DFT results

Ag2Al (I4/mmm, tetragonal) by PBEsol (remark: without LO-TO splitting) => highest optical phonon frequency at Γ 217 cm^-1
BeHgZn2Te4 (I-4) by r²SCAN (remark: without LO-TO splitting) => highest optical phonon frequency at Γ 408 cm^-1
Zr3C2 (P-3m1, trigonal), biaxial ε∥ = +1.5%, (11-20) plane by HSE06 (remark: without LO-TO splitting) => highest optical phonon frequency at Γ 576 cm^-1
SrNiO3 (strontium nickelate) (P63mc, hexagonal) by r²SCAN (remark: without LO-TO splitting) => highest optical phonon frequency at Γ 678 cm^-1
Ag6AsPS8 (Pm), -2.4% uniaxial strain along [100], other dimensions held by PBEsol (remark: without LO-TO splitting) => highest optical phonon frequency at Γ 509 cm^-1
BiLa2Sb2 (Immm, orthorhombic) by HSE06 (remark: without LO-TO splitting) => highest optical phonon frequency at Γ 146 cm^-1
Pd2LaSrSb2 (P-3m1, trigonal) by HSE06 (remark: without LO-TO splitting) => highest optical phonon frequency at Γ 193 cm^-1
NbAgCo3Ni (R3m) by PBEsol (remark: without LO-TO splitting) => highest optical phonon frequency at Γ 395 cm^-1
K2GeBr4 (C2/m, monoclinic) by rev-vdW-DF2 (remark: without LO-TO splitting) => highest optical phonon frequency at Γ 153 cm^-1
Pd2Ti (I4/mmm, tetragonal), uniaxial strain ∥ [100]: +3% by vdW-DF2 (remark: without LO-TO splitting) => highest optical phonon frequency at Γ 188 cm^-1
CaBaLi2Sb2 (P-3m1, trigonal) by HSE06 (remark: without LO-TO splitting) => highest optical phonon frequency at Γ 362 cm^-1
VTlCs2Se4 (I-42m, tetragonal), uniaxial strain ∥ [110]: -0.75% by HSE06 (remark: without LO-TO splitting) => highest optical phonon frequency at Γ 387 cm^-1
Ga2In4N3As3 (Pmm2) by r²SCAN (remark: without LO-TO splitting) => highest optical phonon frequency at Γ 484 cm^-1
C3BrN (P21/m, monoclinic), under 1 GPa by r2SCAN+D3(BJ) (remark: without LO-TO splitting) => highest optical phonon frequency at Γ 2312 cm^-1
CuMg2I6 (C2/m, monoclinic) by r2SCAN+rVV10 (remark: without LO-TO splitting) => highest optical phonon frequency at Γ 252 cm^-1
RhPtZnGa (Pmmm) by HSE06 (remark: without LO-TO splitting) => highest optical phonon frequency at Γ 229 cm^-1
Sc3Hf2AlRh6 (Immm), -2.4% biaxial strain in the (010) plane by MACE-MPA-0 (machine-learned potential) (remark: without LO-TO splitting) => highest optical phonon frequency at Γ 282 cm^-1
AgLa5 (P4/mmm, tetragonal) by PET-OMat-S (machine-learned potential) (remark: without LO-TO splitting) => highest optical phonon frequency at Γ 90 cm^-1
V2CSn MAX phase by SOGGA11 (remark: without LO-TO splitting) => highest optical phonon frequency at Γ 633 cm^-1
Cu3Ti2 (C2/m, monoclinic), at the lattice parameters of Ti2Pd3 by r²SCAN (remark: without LO-TO splitting) => highest optical phonon frequency at Γ 251 cm^-1
TlAgSe2 (R-3m, rhombohedral), biaxial ε∥ = -1.2%, (11-20) plane by PET-MAD-S 1.6 (machine-learned potential) (remark: without LO-TO splitting) => highest optical phonon frequency at Γ 136 cm^-1
AlCr2B (P63/mmc, hexagonal) by PBEsol (remark: without LO-TO splitting) => highest optical phonon frequency at Γ 728 cm^-1
Al2CTe (I-42d, tetragonal) by PBEsol (remark: without LO-TO splitting) => highest optical phonon frequency at Γ 720 cm^-1
FeScO3 (Amm2, orthorhombic) by HSE06 (remark: not the ground state; without LO-TO splitting) => highest optical phonon frequency at Γ 701 cm^-1
CrB-type vanadium monoboride (Cmcm, orthorhombic), uniaxial strain ∥ [010]: -2.4% by HSE06 (remark: without LO-TO splitting) => highest optical phonon frequency at Γ 794 cm^-1
Ni2W (Immm, orthorhombic), at the lattice parameters of WPt2 by EAM (force field) (remark: without LO-TO splitting) => highest optical phonon frequency at Γ 138 cm^-1
Ba3AsBr3 (Pm-3m, cubic) by PBEsol (remark: without LO-TO splitting) => highest optical phonon frequency at Γ 114 cm^-1
GaSiTe3 (C2/m, monoclinic) by r2SCAN+rVV10 (remark: without LO-TO splitting) => highest optical phonon frequency at Γ 479 cm^-1
K3F2Br (Immm, orthorhombic), +4.5% strain along the [100] axis, no transverse cell relaxation by SG4 (remark: without LO-TO splitting) => highest optical phonon frequency at Γ 205 cm^-1
AlInSrTe4 (P4/nbm, tetragonal) by r²SCAN (remark: without LO-TO splitting) => highest optical phonon frequency at Γ 324 cm^-1
Sn3ZrS7Se (P3m1, trigonal) by HSE06+D3(BJ) (remark: without LO-TO splitting) => highest optical phonon frequency at Γ 373 cm^-1
NiSnO3 (R-3), -2.25% uniaxial strain along [11-20] by r²SCAN (remark: without LO-TO splitting) => highest optical phonon frequency at Γ 637 cm^-1